First-principles data

| formula | case | theory | remark | thermochemical threshold Eth(0 K) [eV] |
|---|---|---|---|---|
| the gas-phase dissociative ionization e⁻ + ZnH(iPr) → ZnH + iPr⁺ + 2 e⁻ | - | r²SCAN-D4//ωB97X-D3(BJ) | not checked against measurements | 9.81 |
| the gas-phase ion-pair formation e⁻ + Co(CO)(NO)(PF3) → Co(NO)(PF3)⁻ + CO⁺ + e⁻ | - | ωB97M-V//ωB97X-D3(BJ) | not checked against measurements; spin-contaminated | 13.91 |
| gas-phase dissociative electron attachment e⁻ + Me2NNH2 → NMe2 + NH2⁻ | parent molecule: 1,1-dimethylhydrazine | r²SCAN-D4//ωB97X-D3(BJ) | not checked against measurements | 1.71 |
| the gas-phase dissociative electron attachment e⁻ + Sr(OH) → Sr + OH⁻ | - | r²SCAN-D4//ωB97X-D3(BJ) | not checked against measurements | 2.71 |
| gas-phase ion-pair formation e⁻ + AlMe2(StBu) → AlMe(StBu)⁺ + CH3⁻ + e⁻ | - | PBE0-D3(BJ)//ωB97X-D3(BJ) | not checked against measurements | 9.42 |
| the gas-phase ion-pair formation e⁻ + TaO2I → TaO2⁺ + I⁻ + e⁻ | - | PBE0-D3(BJ)//ωB97X-D3(BJ) | not checked against measurements | 8.92 |
| gas-phase dissociative ionization e⁻ + GaCl2(NMe2) → GaCl(NMe2) + Cl⁺ + 2 e⁻ | - | ωB97M-V//ωB97X-D3(BJ) | not checked against measurements | 17.35 |
| gas-phase ion-pair formation e⁻ + BMeF → BMe⁺ + F⁻ + e⁻ | - | r²SCAN-D4//ωB97X-D3(BJ) | not checked against measurements | 11.42 |